Computed values

compound, symmetry, system, method, result, lab value
CaNi2Pd2Ga6, Amm2, -, HSE, volume 15.9 Å³ per atom, -
rhombohedral Ga5N2As2Sb, "R3m, #160", -, GGA-PBEsol, elastic constant C44 33.78 GPa; Poisson's ratio (Hill average) 0.288; longitudinal speed of sound in a polycrystal 4.820 km/s; transverse speed of sound in a polycrystal 2.628 km/s; elastic Debye temperature 328.1 K, -
orthorhombic W2TaB4, "Immm, #71", "(010)-oriented surface, 8.0 Å thin film", r²SCAN, work function 4.87 eV, -
tetragonal AgZr4, "I4/mmm, #139", "neutral Zr_Ag, 25-atom supercell, Zr-rich conditions", GGA-PBEsol, defect formation energy 0.98 eV, -
tetragonal Zr3Ge2, "P4/mbm, #127", "neutral Vac_Zr (4-fold site), 30-atom supercell, Zr-rich conditions", MACE-MPA-0 (machine-learned potential), defect formation energy 2.61 eV, -
tetragonal RhRuBaP2, "I-4m2, #119", "neutral Vac_P, 25-atom cell, μi = μi(pure element)", GGA-PBEsol, defect formation energy 3.60 eV, -
monoclinic ordered ZnS0.5Te0.5, "Cm, #8", "neutral Vac_S (site 1 of 3), 36-atom simulation cell", B3LYP, calculated widest gap near the Fermi level 1.373 eV; calculated gap between filled and empty levels 1.373 eV, undoped ZnS0.5Te0.5 (alloy): band gap = 2.36 eV
orthorhombic Cu4AuHgSb2S8, "Amm2, #38", -, HSE, density of states within about 0.4 eV of the Fermi level 0.238 states/eV per atom, -
tetragonal Ir2Zr, "I41/amd, #141", "(001)-oriented surface, 12.3 Å thin film", GGA-PBEsol, density of states within about 0.2 eV of the Fermi level 0.779 states/eV per atom, -
BeCdSe2, Pna21, "Bi substituting for Se (site 1 of 2), 1 in 16", r²SCAN, net spin moment of the cell 1 μB; largest spin moment on one atom 0.198 μB, -
monoclinic Zn6S5Te, "C2, #5", "(100)-oriented surface, 11.6 Å thin film", HSE, surface energy 0.45 J/m², -
Ni3ZnAl2, P4/mmm, "(110) surface, 8.1 Å film", DFT-LDA, density of states within about 0.2 eV of the Fermi level 0.470 states/eV per atom, -